Calculated properties

Task: estimate the ωB97M-V/SMD//B3LYP-D4 result for the aqueous HF + HCl etch step that breaks the Si-O bond of the SiO2 model cluster Si(OSiH3)2(OH)-OSiH3 (3 more waters included explicitly, 1 mol dm⁻³ etchant with its components already associated, proceeds associatively) (remark: this method missed its lab check).
Answer: relative Gibbs energy of the adduct INT2 (25 °C, separated reactants as zero) 50.5 kJ/mol and ΔG‡ for H transfer via TS3 measured from the separated reactants at 25 °C 51.4 kJ/mol

Task: estimate the ωB97M-V/C-PCM//B3LYP-D4 result for the H3PO4-promoted hydrolytic scission of the Si–O bond of SiF2-O in the cyclic cluster SiF2O(SiH2O)2 modelling strained SiO2, in water (associative attack at 1 molar etchant, with 3 more water molecules included explicitly) (remark: this method missed its lab check).
Answer: relative Gibbs energy of the adduct INT2 (25 °C, separated reactants as zero) 35.7 kJ/mol and relative Gibbs energy of TS3 (Si-O scission and H transfer, 25 °C, separated reactants = 0) 35.9 kJ/mol